[DD-PBE0 on HSE06 geometries] wurtzite GaN [P63mc], Ge on Ga's site next to interstitial F, charge +1, spin 1/2, about C1 symmetry, nucleus: Ga with 4 N at 1.89 to 1.95 Å, 1.89 Å from the atom with the most spin (remark: this charge is never the stable one): ⁶⁹Ga quadrupolar coupling constant CQ = 18.0 MHz, net unpaired spin inside the atomic Voronoi polyhedron = -0.003 electrons
[DD-PBE0 on HSE06 geometries] beta-Ga2O3 [C2/m], Ca on Ga's site next to Zr on Ga's site, charge +1, spin 1/2, on the Ga site with 6 O at a mean 2.00 Å and the Ga site with 6 O at a mean 2.00 Å, about C1 symmetry, nucleus: Ga with 6 O at 1.93 to 2.07 Å, 2.07 Å from the atom with the most spin: ⁶⁹Ga quadrupolar coupling constant CQ = 15.3 MHz, net unpaired spin inside the atomic Voronoi polyhedron = -0.005 electrons